PBEsol ΔSCF on r²SCAN+rVV10 geometries predicts that a surface Ti atom (bonded to 8 Si, and to Cl of the adsorbate; 0.1 Å above the adsorbate-free surface's top heavy atom) beside reacted SiMe3Cl (split into C3H9Si (on Si and Ti) and Cl (on Ti)) on clean C54-TiSi2(001) (adsorption density 0.64 nm⁻²) (remark: its lab check passed, but had no case like this; the thin slab distorts; the surface is metastable, as it has a lower form; other products may be lower) has a XPS chemical shift of Ti 2p3/2 from the substrate component of 0.87 eV.
r²SCAN ΔSCF on r²SCAN+rVV10 geometries predicts that a surface Ti atom (bonded to 5 N, and to N of the adsorbate; 0.2 Å above the adsorbate-free surface's top heavy atom) beside intact adsorbed NH2 on bare, unpassivated (100) TiN (adsorption density 0.86 nm⁻²) (remark: its lab check passed, but had no case like this) has a XPS chemical shift of Ti 2p3/2 from the substrate component of 0.65 eV, a Ti 2p3/2 initial-state shift vs. the substrate line of 0.62 eV and a final-state contribution to the Ti 2p3/2 core-level shift relative to the substrate peak of 0.03 eV.